{"compound": "(101) NdScSb surface", "space_group": "I4/mmm", "system": "terminated by a half-occupied layer of Nd, with Sc beneath", "method": "r2SCAN+rVV10", "work function [eV]": 3.1}
{"compound": "(110) Hf₁₃S₂₄ surface", "space_group": "P1̄", "system": "Hf-terminated, with 12 S beneath", "method": "DFT (r2SCAN)", "work function [eV]": 4.1}
{"compound": "Sc6FeAs2", "space_group": "P-62m", "system": "(0001) surface, ending in Sc3As2 over Sc3Fe", "method": "DFT (r2SCAN)", "work function [eV]": 3.2}
{"compound": "(011) TaMo₃B₂C₂ surface", "space_group": "Amm2", "system": "Ta-terminated, with C beneath", "method": "DFT (r2SCAN)", "work function [eV]": 4.3}
{"compound": "Ag2HgSnTe2Se2", "space_group": "Fmm2", "system": "(001) surface, ending in half a plane of Ag over 2 Se", "method": "r2SCAN+rVV10", "work function [eV]": 5.2}
{"compound": "(001) Co₂Pt surface", "space_group": "C2/m", "system": "Co-terminated, with Pt beneath", "method": "DFT (r2SCAN)", "work function [eV]": 4.6}
{"compound": "MgCuAs", "space_group": "P4/nmm", "system": "(100) surface, ending in MgCuAs over MgCuAs", "method": "DFT (r2SCAN)", "work function [eV]": 3.8}
{"compound": "(101̄0) niobium digermanide surface", "space_group": "P6₂22", "system": "terminated by a half-occupied layer of Nb, with 2 Ge beneath", "method": "DFT (r2SCAN)", "work function [eV]": 4.1}
{"compound": "CoNiSi4", "space_group": "P4/mmm", "system": "(001) surface, ending in half a plane of Ni over 2 Si", "method": "DFT (r2SCAN)", "work function [eV]": 4.6}
{"compound": "(001) NbRhPt₄ surface", "space_group": "Cmmm", "system": "NbPt₂-terminated, with RhPt₂ beneath", "method": "DFT (r2SCAN)", "work function [eV]": 5.0}
{"compound": "(101̄1) PbTaS₂ surface", "space_group": "P6₃/mmc", "system": "S-terminated, with S and Ta beneath", "method": "DFT (r2SCAN)", "work function [eV]": 4.6}
{"compound": "LaCoSb2", "space_group": "P4/nmm", "system": "(101) surface, ending in Sb over CoSb", "method": "DFT (r2SCAN)", "work function [eV]": 4.3}
{"compound": "(101) WBe₁₂ surface", "space_group": "I4/mmm", "system": "Be-terminated, with WBe₄ beneath", "method": "DFT (r2SCAN)", "work function [eV]": 4.7}
{"compound": "(011) MgTi₃Zn₄ surface", "space_group": "Pmmm", "system": "MgZn-terminated, with TiZn beneath", "method": "DFT (r2SCAN)", "work function [eV]": 3.9}
{"compound": "(001) Sr₂PdAuIn₄ surface", "space_group": "Amm2", "system": "terminated by a half-occupied layer of Sr, with Sr, 2 In and Pd beneath", "method": "DFT (r2SCAN)", "work function [eV]": 2.5}
{"compound": "(101) SrGa₄ surface", "space_group": "I4/mmm", "system": "Sr-terminated, with Ga beneath", "method": "DFT (r2SCAN)", "work function [eV]": 2.2}